Computed values

C on O's site with added H near the interface of amorphous Al2O3 on amorphous InGaZn4O7, 1.9 Å into the amorphous InGaZn4O7 from interface 1 by TASK (remark: one site in one model; a metastable level in HSE06; the glass itself may hold the carrier; the passivant doesn't stay bonded at the defect; includes a wider rearrangement of the stack; its depth differs with its charge; the same calculation in HSE06 missed its lab check) → transition level above valence band of amorphous InGaZn4O7 (+3/+2) 1.55 eV
near-interfacial O_i defect in an a-HfO2/a-InGaZn4O7 stack, 4.0 Å into the amorphous InGaZn4O7 from interface 2, bonded to 1 O at charge +2, bonded to 4 Zn at charge -2 by r2SCAN meta-GGA (remark: one site in one model; the glass itself may hold the carrier; the same calculation in HSE06 missed its lab check) → transition level above valence band of amorphous InGaZn4O7 (0/-2) 0.81 eV